Crystal & Symmetry & Case & Method & Computed E_gap [eV] \\
\hline
MgPb4S4Se (010) surface & C2/m, no. 12 & 8.2 Å thick film & DFT (PBEsol) & 1.18 \\
Y4ZnGa3 & Imm2 & (100) surface, 7.9 Å film & hybrid DFT (HSE06) & 0.00 \\
Hf5Zn3 (110) surface & P4/mmm, no. 123 & 4.5 Å thick film & DFT (PBEsol) & 0.00 \\
HfTiZr2S8 & C2 & - & GLLB-SC & 1.56 \\
HfMoZr2Se8 & C2/m & - & optB88-vdW & 0.00 \\
Sc2ZrTiCo4 & P4/mmm & - & DFT (PBEsol) & 0.00 \\
NbVB2 & Pm & - & DFT (PBEsol) & 0.00 \\
Hf4Ni4Al2SbAs & I-4, no. 82 & - & hybrid DFT (HSE06) & 0.71 \\
NaNiO2 & P2_1/c, no. 14 & - & PBEsol+U+SOC & 0.46 \\
SrYAgSSe2 & Cmcm, no. 63 & - & hybrid DFT (HSE06) & 2.32 \\
Cd2Zn6Se5STe2 & Cm, no. 8 & - & hybrid DFT (HSE06) & 1.45 \\
Ca2NbN3 (110) surface & C2/c, no. 15 & 10.8 Å thick film & DFT-LDA & 1.49 \\